ordered Ba₀.₂₅Ca₀.₇₅Se (No. 123) by r2SCAN+rVV10 → square root of the c-axis mean-square displacement (MSD) of Ba at 298 K 0.102 Å, 298 K rms displacement ⟨u_⊥c²⟩^(1/2) of barium atoms 0.088 Å, square root of the c-axis mean-square displacement (MSD) of Ca at 298 K 0.099 Å, 298 K rms displacement ⟨u_⊥c²⟩^(1/2) of calcium atoms 0.113 Å, square root of the c-axis mean-square displacement (MSD) of Se at 298 K 0.109 Å, 298 K rms displacement ⟨u_⊥c²⟩^(1/2) of selenium atoms 0.102 Å
YCoGe (No. 62) by DFT-r2SCAN → √⟨u_a²⟩ of Ge at 298 K 0.072 Å, u_rms(Ge) along b at 298 K 0.066 Å, square root of the c-axis mean-square displacement (MSD) of Ge at 298 K 0.080 Å
LaBiO₄ (No. 14) by DFT-r2SCAN → √⟨u_a²⟩ of La at 298 K 0.080 Å, u_rms(La) along b at 298 K 0.069 Å, square root of the c-axis mean-square displacement (MSD) of La at 298 K 0.067 Å, √⟨u_a²⟩ of Bi at 298 K 0.062 Å, u_rms(Bi) along b at 298 K 0.061 Å, square root of the c-axis mean-square displacement (MSD) of Bi at 298 K 0.060 Å
Y3WO6(BO3) (P63) by DFT-r2SCAN → square root of the c-axis mean-square displacement (MSD) of O at 298 K 0.083 Å, 298 K rms displacement ⟨u_⊥c²⟩^(1/2) of oxygen atoms 0.084 Å
LiSmO₂ (No. 14) by DFT-r2SCAN → √⟨u_a²⟩ of Li at 298 K 0.096 Å, u_rms(Li) along b at 298 K 0.087 Å, square root of the c-axis mean-square displacement (MSD) of Li at 298 K 0.153 Å, √⟨u_a²⟩ of Sm at 298 K 0.063 Å, u_rms(Sm) along b at 298 K 0.061 Å, square root of the c-axis mean-square displacement (MSD) of Sm at 298 K 0.065 Å
vanadyl arsenate (No. 14) by r2SCAN+rVV10 → √⟨u_a²⟩ of V at 298 K 0.072 Å, u_rms(V) along b at 298 K 0.089 Å, square root of the c-axis mean-square displacement (MSD) of V at 298 K 0.071 Å, √⟨u_a²⟩ of As at 298 K 0.063 Å, u_rms(As) along b at 298 K 0.091 Å, square root of the c-axis mean-square displacement (MSD) of As at 298 K 0.063 Å
Li3AlMo2O6(AsO4)2 (P-1) by DFT-r2SCAN → √⟨u_a²⟩ of O at 298 K 0.087 Å, u_rms(O) along b at 298 K 0.089 Å, square root of the c-axis mean-square displacement (MSD) of O at 298 K 0.093 Å
MgMnSi2O6 (C2/c) by r2SCAN+U → √⟨u_a²⟩ of Si at 298 K 0.066 Å, u_rms(Si) along b at 298 K 0.078 Å, square root of the c-axis mean-square displacement (MSD) of Si at 298 K 0.064 Å, √⟨u_a²⟩ of O at 298 K 0.088 Å, u_rms(O) along b at 298 K 0.100 Å, square root of the c-axis mean-square displacement (MSD) of O at 298 K 0.082 Å